First-principles data

Cu substituting for Si in In2Si2O7 (Fd-3m) (1 in 8) was studied in GGA-PBEsol, where its M<sub>tot</sub> per cell equals 1 μB and its highest spin moment of any atom equals 0.471 μB.

Within r²SCAN+rVV10, the (110) surface of Mn2AlSi (P4/mmm) (6.1 Å film) is found to have an E<sub>surf</sub> of 1.4 J/m^2.

A Ge dopant on an Al site (Ge<sub>Al</sub>) (site 4 of 4) in InAl<sub>2</sub>P<sub>3</sub> (P3m1) (substituted fraction x = 1/16) was studied in LAK (remark: doubtful: it includes the strain energy of another functional's geometry), where its substitution energy E<sub>sub</sub> equals 2.2 eV.

A Sn dopant on a W site (Sn<sub>W</sub>) in monoclinic tungsten diphosphide (substituted fraction x = 1/12) was studied in HSE (remark: doubtful: it includes the strain energy of another functional's geometry), where its substitution energy E<sub>sub</sub> equals 4.5 eV.

the (100) SrCuRhSb<sub>2</sub> surface (P4/nmm) (6.8 Å slab) was studied in r²SCAN, where its electronic density of states near the Fermi level (within about 0.2 eV) equals 0.519 states/eV per atom.

In3CuAl3Ge2 (P-62m) was studied in HSE12s, where its volume per atom equals 20 A^3/atom.

Within HSE12s, the (010) In<sub>2</sub>ZrF<sub>6</sub> surface (C2/m) (15.5 Å slab) is found to have an ionization energy of 7.1 eV.

Nb substituting for Ta in Hf3TaMn4 (P4/mmm) (1 in 4) was studied in r²SCAN, where its spin polarisation in the vicinity of the Fermi level equals -58.88 %.

Within PBEsol+SOC, a (001) film of MoPt2 (about 12 Å thick, with Au for the outermost Pt) is found to have an electronic density of states near the Fermi level (within about 0.2 eV) of 0.752 states/eV per atom.

IrRu<sub>3</sub>O<sub>8</sub> (R-3) was studied in GGA-PBEsol, where its mixing enthalpy with respect to Pa-3 RuO<sub>2</sub> and Pa-3 IrO<sub>2</sub> equals -12.95 meV atom⁻¹.

A neutral Zn vacancy (next to 8 Rh, 1 Sb and 5 Zn) in Rh4Zn3Sb (I4/mmm) (32-atom cell) was studied in r²SCAN, where its electronic density of states near the Fermi level (within about 0.4 eV) equals 0.292 states/eV per atom.

BeCd<sub>2</sub>HgTe<sub>4</sub> (I-42m) was studied in WC (remark: doubtful: it includes the strain energy of another functional's geometry), where its mixing enthalpy with respect to I-42m BeCd<sub>3</sub>Te<sub>4</sub> and I-42m BeHg<sub>3</sub>Te<sub>4</sub> equals 0.313 meV atom⁻¹.